First-principles data

With DFT (r2SCAN), we obtain for the (001) surface of monoclinic BaTiO3 (C2/m) (12.1-Å-thick slab) a calculated band gap E_g of 3.8 eV. When BaTiO3 (perovskite) is measured, the band gap is 3.2 eV (approximate, undoped).

With DFT (PBEsol), we obtain for the (11-20) surface of rhombohedral Ru2CoNi (R-3m) (7.8-Å-thick slab) a calculated band gap E_g of 0.0 eV.

Calculations on orthorhombic Cu6BiSbTe8 (Amm2) with BLYP yield a calculated band gap E_g of 0.0 eV.

Calculations on monoclinic Zr3Si2Ge (C2/c) with TPSS yield a calculated band gap E_g of 0.0 eV.

Calculations on the (010) surface of monoclinic Sc4AsTe4 (C2/m) (8.0-Å-thick slab) with r²SCAN+SOC yield a calculated band gap E_g of 0.0 eV.

With DFT (r2SCAN), we obtain for LaPd2SbP (P4/nmm) a calculated band gap E_g of 0.0 eV.

Calculations on orthorhombic Zn3HgS3Se (Amm2) with hybrid DFT (HSE06) yield a calculated band gap E_g of 2.0 eV.

Calculations on the (11-20) surface of Mg4Pd2GaAl (P-6m2) (10.9 Å film) with r²SCAN+SOC yield a calculated band gap E_g of 0.0 eV.

Calculations on the (100) surface of orthorhombic YNbN2 (Pnma) (14.0-Å-thick slab) with hybrid DFT (HSE06) yield a calculated band gap E_g of 0.0 eV.

With hybrid DFT (HSE06), we obtain for the (100) surface of Zr2Sn (Pnma) (11.8 Å film) a calculated band gap E_g of 0.0 eV.

With DFT (r2SCAN), we obtain for the (111) surface of cubic Cs2HfBr6 (18.7-Å-thick slab) a calculated band gap E_g of 3.7 eV.

With hybrid DFT (HSE06), we obtain for the (010) surface of monoclinic KAsF6 (C2/m) (7.7-Å-thick slab) a calculated band gap E_g of 8.5 eV.